First-principles data

r2SCAN meta-GGA run on rhombohedral SrSb₂B₂O₇ (#155) finished: magnetic moment = 0.00 μB/atom
r2SCAN+rVV10 run on monoclinic NiIn₄C₂ (#12) finished: magnetic moment = 0.00 μB/atom
r2SCAN meta-GGA run on tetragonal Mo₃B (#86) finished: magnetic moment = 0.00 μB/atom
r2SCAN meta-GGA run on hexagonal CaZn₃S₄ (#194) finished: magnetic moment = 0.00 μB/atom
r2SCAN meta-GGA run on orthorhombic KBa₂Nb₂MoO₉ (#63) finished: magnetic moment = 0.00 μB/atom
r2SCAN meta-GGA run on tetragonal FeRuPt₂ (#139) finished: magnetic moment = 1.05 μB/atom
r2SCAN meta-GGA run on orthorhombic Sb₂SiS₆ (#43) finished: magnetic moment = 0.00 μB/atom
r2SCAN+rVV10 run on trigonal HfTi₂Nb₅Se₁₂ (#150) (remark: the magnetic order is undecided) finished: magnetic moment = 0.08 μB/atom
r2SCAN+rVV10 run on hexagonal BiRuTaO₇ (#186) finished: magnetic moment = 0.00 μB/atom
r2SCAN+U run on Fe3InO6 (Cm) finished: magnetic moment = 0.00 μB/atom
r2SCAN+rVV10 run on monoclinic FeSiO₃ (ferrous metasilicate) (#14) finished: magnetic moment = 0.00 μB/atom
r2SCAN meta-GGA run on orthorhombic Mn₃RuIr₂Si₃ (#38) finished: magnetic moment = 1.38 μB/atom
r2SCAN meta-GGA run on cubic BaSrMgWO₆ (#216) finished: magnetic moment = 0.00 μB/atom
r2SCAN meta-GGA run on tetragonal Mn₂Co₄SiP (#123) finished: magnetic moment = 1.38 μB/atom
r2SCAN meta-GGA run on Au2HfO5 (Fdd2) finished: magnetic moment = 0.00 μB/atom
r2SCAN meta-GGA run on orthorhombic Mg₃Fe₃SnGe₂ (#59) (remark: the magnetic order is undecided) finished: magnetic moment = 0.85 μB/atom
r2SCAN meta-GGA run on AgCuF4 (P21) finished: magnetic moment = 0.00 μB/atom
r2SCAN+rVV10 run on ZnInPTe (Pmn21) finished: magnetic moment = 0.00 μB/atom
r2SCAN+U+rVV10 run on rhombohedral Cr₂Os₂O₁₁ (#166) finished: magnetic moment = 0.00 μB/atom
r2SCAN meta-GGA run on tetragonal MgFeAs (#129) finished: magnetic moment = 0.00 μB/atom
r2SCAN+rVV10 run on Zn6TeSe4O5(TeO3) (P21) finished: magnetic moment = 0.00 μB/atom
r2SCAN+rVV10 run on monoclinic Sb₂SiSe₅ (#11) finished: magnetic moment = 0.00 μB/atom
r2SCAN meta-GGA run on Mg2Ga2O3 (P-3m1) finished: magnetic moment = 0.00 μB/atom
r2SCAN meta-GGA run on tetragonal Rb₂GeF₆ (rubidium hexafluorogermanate) (#121) finished: magnetic moment = 0.00 μB/atom
r2SCAN meta-GGA run on trigonal LaMoN₃ (#159) finished: magnetic moment = 0.00 μB/atom
r2SCAN meta-GGA run on MnNiSi (P-62m) (remark: the magnetic order is undecided) finished: magnetic moment = 1.09 μB/atom [experiment: MnNiSi (Pnma): saturation moment per atom 0.773 μB (300 K, at 20 kOe)]
r2SCAN+U run on Cu4VO4 (P21/m) finished: magnetic moment = 0.00 μB/atom
r2SCAN meta-GGA run on orthorhombic CuSi₃ (#51) finished: magnetic moment = 0.00 μB/atom
r2SCAN meta-GGA run on monoclinic Cs₂LiCu₂Fe₂TaSe₈ (#3) finished: magnetic moment = 0.00 μB/atom
r2SCAN meta-GGA run on rhombohedral SrCa(CO₃)₂ (#148) finished: magnetic moment = 0.00 μB/atom
r2SCAN meta-GGA run on orthorhombic K₂Cu₄Fe₂S₅ (#65) finished: magnetic moment = 0.00 μB/atom
r2SCAN+rVV10 run on ZrMnP2S (Pbcm) (remark: the magnetic order is undecided) finished: magnetic moment = 0.61 μB/atom